r²SCAN run on BaPtSn2 (#63) finished: magnetic moment = 0.00 μB/atom
r2SCANh run on Ni3CdInS2 (R-3m) finished: magnetic moment = 0.00 μB/atom
HSE06 run on TaO2(NO3) (#71) finished: magnetic moment = 0.00 μB/atom
r2SCAN+rVV10 run on Zn5In2Sn5N12 (#7) finished: magnetic moment = 0.00 μB/atom
r2SCANh run on Ni10Co5O16 (#166) (remark: the magnetic order is undecided) finished: magnetic moment = 0.16 μB/atom
r²SCAN run on PbTcO3 (#36) finished: magnetic moment = 0.00 μB/atom
PBEsol run on Co2BeAl (#225) finished: magnetic moment = 0.00 μB/atom
PBEsol run on MgRh2Bi (#129) finished: magnetic moment = 0.00 μB/atom
r²SCAN run on Na2TiMoO6 (P-31c) finished: magnetic moment = 0.00 μB/atom
r²SCAN run on ZrP (zirconium monophosphide) (#225) finished: magnetic moment = 0.00 μB/atom
r2SCAN+rVV10 run on In2SbAs (#92) finished: magnetic moment = 0.00 μB/atom
r2SCAN+D4 run on MoS2 (moly disulfide) (#12) finished: magnetic moment = 0.00 μB/atom
r²SCAN run on Cu(N2)(AsF6) (P212121) finished: magnetic moment = 0.00 μB/atom
r2SCAN+rVV10 run on In4Se3S3 (#119) finished: magnetic moment = 0.00 μB/atom
r²SCAN run on CaMg6Cu6 (#71) finished: magnetic moment = 0.00 μB/atom
r2SCAN+rVV10 run on CoGeSe (#14) finished: magnetic moment = 0.00 μB/atom
r²SCAN run on W3Ru2SiC (#227) finished: magnetic moment = 0.00 μB/atom
r²SCAN run on HgZn3O4 (#31) finished: magnetic moment = 0.00 μB/atom
r2SCAN+rVV10 run on Ca3Nb2S7 (#36) finished: magnetic moment = 0.00 μB/atom
r²SCAN run on AgMg2InS4 (Pmn21) finished: magnetic moment = 0.00 μB/atom
r²SCAN run on MgTiTeO6 (#150) finished: magnetic moment = 0.00 μB/atom
r²SCAN run on NbRh4Ga3 (#11) finished: magnetic moment = 0.00 μB/atom
r2SCAN+U run on Ag2MoO4 (Fd-3m) finished: magnetic moment = 0.00 μB/atom
r²SCAN run on WMo14 (#87) finished: magnetic moment = 0.00 μB/atom